Computed values

(100)-oriented orthorhombic YInO3 surface, terminated by 2 O over YO, from the bulk band edges / DFT (r2SCAN) / E_vac − E_CBM 2.8 eV
Ag(NO3)2 (space group P21/c, monoclinic) / r2SCAN+rVV10 / volume magnetization μ0M 0.11 T
(11-1)-oriented AgAlTeSe surface (space group Cc, monoclinic), terminated by Ag over Se, from the bulk band edges / hybrid DFT (HSE06) / ionization potential (IP) 5.8 eV
SrCuSeF (space group P4/nmm), Se vacancy, in the growth that favours it most / r2SCAN with HSE06 band edges / formation energy at the VBM for charge state +2 1.53 eV / formation energy at the VBM for charge state 0 2.35 eV / formation energy at the VBM for charge state -1 4.74 eV / formation energy at the VBM for charge state -2 7.25 eV
β1-Cu3Al (space group Fm-3m), dilute Pd solute / DFT (r2SCAN) (remark: it replaces Cu) / solution energy at the solubility limit 0.32 eV / change in volume on solute incorporation 3.7 Å³ per solute atom
Na2BeB2O5 (space group C2/c, monoclinic), vanadium atom occupying a Na lattice site / r2SCAN with HSE06 band edges / no. of unpaired e⁻ (charge +3) 1 / no. of unpaired e⁻ (charge +2) 2 / no. of unpaired e⁻ (charge +1) 3 / no. of unpaired e⁻ (charge -2) 4
(101)-oriented ordered HgTe0.25Se0.5S0.25 surface (space group I-42m, tetragonal), terminated by half a plane of Se over Hg / r2SCAN+rVV10 / average surface energy 0.36 J/m² / average isotropic surface stress (positive = tensile) 0.2 N/m
beta-Ga2O3, complex formed by an In atom occupying a Ga lattice site and the H interstitial / hybrid DFT (HSE06) / total magnetisation (charge state +1) 0 μ_B